{"compound": "2H-tantalum disulphide", "system": "2D sheet, N = 2 layers", "method": "PBE+D3(BJ)", "avg. NN distance rNN [Å]": 2.470, "geometric thickness (center to center of the outermost atoms) [Å]": 9.034, "average interlayer spacing [Å]": 5.889}
{"compound": "(111) metallic silver surface", "system": "11.7 Å thick layer", "method": "GGA-PBEsol", "avg. NN distance rNN [Å]": 2.865, "slab thickness d between the centres of the outermost atoms [Å]": 9.376, "shortest interatomic distance [Å]": 2.865}
{"compound": "CaMg2Sb2", "space_group": "P-3m1", "system": "(0001) surface, 14.9 Å film", "method": "GGA-PBEsol", "avg. NN distance rNN [Å]": 2.882, "slab thickness d between the centres of the outermost atoms [Å]": 12.49, "shortest interatomic distance [Å]": 2.751}
{"compound": "(010) Al₂Ga₃P₅ surface", "space_group": "Cm, #8", "system": "7.7 Å thick layer", "method": "DFT-LDA", "avg. NN distance rNN [Å]": 2.314, "slab thickness d between the centres of the outermost atoms [Å]": 6.195, "shortest interatomic distance [Å]": 2.299}
{"compound": "(010) Al₄TaTi surface", "space_group": "Amm2, #38", "system": "9.7 Å thick layer", "method": "GGA-PBEsol", "avg. NN distance rNN [Å]": 2.723, "slab thickness d between the centres of the outermost atoms [Å]": 8.065, "shortest interatomic distance [Å]": 2.662}
{"compound": "(100) AgIn₄Ni surface", "space_group": "I422, #97", "system": "13.6 Å thick layer", "method": "GGA-PBE", "avg. NN distance rNN [Å]": 2.740, "slab thickness d between the centres of the outermost atoms [Å]": 12.35, "shortest interatomic distance [Å]": 2.628}
{"compound": "TiNiSi2", "space_group": "Pmn21", "system": "(100) surface, 3.8 Å film", "method": "GGA-PBEsol", "avg. NN distance rNN [Å]": 2.357, "slab thickness d between the centres of the outermost atoms [Å]": 2.259, "shortest interatomic distance [Å]": 2.271}
{"compound": "(101̄0) magnesium monosulfide surface", "space_group": "P6₃mc, #186", "system": "3.5 Å thick layer", "method": "GGA-PBE", "avg. NN distance rNN [Å]": 2.291, "shortest interatomic distance [Å]": 2.218}